DFT results

r2SCAN gives a (0 1 0)-oriented Y2IrNi surface [P2_1/m] (film thickness 6.1 Å) a γ_surf of 1.52 J m-2.
PBEsol gives SrB2SnS6 [P-1] a unit-cell parameter a of 6.062 Å, a lattice constant b of 6.069 Å, a lattice constant c of 7.800 Å, a density of 3.140 g cm⁻³, an average nearest-neighbor distance ⟨d_NN⟩ of 1.999 Å and an average distance from Sn to its 6 nearest neighbors of 2.573 Å.
MGGAC predicts that MnCl4 [C2/c] has a maximum site-projected spin moment of 2.963 Bohr magnetons.
r²SCAN+rVV10 gives a (1 1 0)-oriented Ti4RuFe3 surface [P4/mmm] (film thickness 6.3 Å) (remark: doubtful) a calculated energy band gap of 0.00 eV.
PET-OMat-S (machine-learned potential) gives ordered Ga0.6Al0.4P0.8Sb0.1As0.1 [Pm] a bulk elastic modulus of 71 GPa.
PBEsol gives Pt5Zn [P4/mmm] a formation enthalpy of -0.18 eV atom⁻¹.
HSE06 gives a (10-10)-oriented SrAgCu2Sb2 surface [P-3m1] (film thickness 3.8 Å) a N(E) within ~0.2 eV of E_F of 0.341 states/eV per atom.
PET-OMat-S (machine-learned potential) predicts that Mo10B4AsP [I422] has an isotropic aggregate V_S of 3.403 km/s and a Debye temperature from elastic constants of 486.3 K.
MEAM (force field) gives the (0 0 1) facet of vanadium (V) [Pm-3n] (film thickness 8.9 Å) a γ_surf of 2.37 J m-2. When V (bcc, Im-3m) is measured, the mean surface energy is 2.5 J/m².
mBEEF gives neutral Va_F (4-fold site) in RbLi2F3 [I4/mmm] (supercell of 30 atoms) a total spin moment m_s of the cell of 1 Bohr magnetons and a maximum site-projected spin moment of 0.015 Bohr magnetons.
HLE16 gives a (1 0 0)-oriented CsTl2NbTe4 surface [I-42m] (film thickness 12.3 Å) an ionization potential (IP) of 6.02 eV.
PBEsol predicts that MnFeIrAl [R3m] (remark: doubtful) has a unit-cell parameter a of 4.115 Å and a lattice constant c of 10.10 Å.
PBEsol predicts that a (0 1 0)-oriented ordered GaP0.2Sb0.8 surface [Imm2] (film thickness 10.6 Å) has an electron affinity (EA) of 4.12 eV.
vdW-DF-cx predicts that a (0 1 0)-oriented FeCoPt2 surface [Cm] (film thickness 5.4 Å) (remark: doubtful: it includes the strain energy of another functional's geometry) has a γ_surf of 2.70 J m-2.
TM gives Te substituting for S (site 3 of 3) in Ba3Ti2S7 [I4/mmm] (1 in 14) a calculated gap between the highest occupied and lowest unoccupied levels of 0.000 eV.
PBEsol gives a (1 1 0)-oriented CaSc4Ni5 surface [P4/mmm] (film thickness 6.7 Å) a work function φ of 3.46 eV.